With r²SCAN+U, we obtain for BaFeSiO4 (P2_1) a net magnetic moment of 0.57 μB per atom. With r2SCAN, we obtain for LiFeS2 (R3m) a net magnetic moment of 0.00 μB per atom. Calculations on ScRhB (P-62m) with r2SCAN yield a net magnetic moment of 0.00 μB per atom. Calculations on LiCu2SbS4 (I-4) with HSE06 yield a net magnetic moment of 0.00 μB per atom.